Calculated properties

Formula & Space group & System & Method & Remark & Result & measured \\
\hline
mitrofanovite Pt3Te4 & R-3m & (11-20) surface, 10.0 Å film & PET-MAD-S 1.6 (machine-learned potential) & - & surface energy σ 0.91 J/m² & - \\
Sc3In3Ga2N8 & P2/m & Mg substituting for Ga (site 2 of 2), 1 in 4 & HSE06 & doubtful: the cell isn't fully relaxed & calculated width of the largest electronic gap close to E_F 2.416 eV; calculated HOMO-LUMO gap 0.000 eV & - \\
thortveitite-type In2Ge2O7 & C2/m & gold-on-indium substitution (Au_{In}), 1-in-6 replacement & r2SCAN-L & doubtful & calculated width of the largest electronic gap close to E_F 0.950 eV & undoped In2Ge2O7 (C2/m): band gap 4.43 eV \\
Hf6C3N2O & C2/m & (100) surface, 6.8 Å film & MS-B86bl & - & vacuum work function 2.29 eV & - \\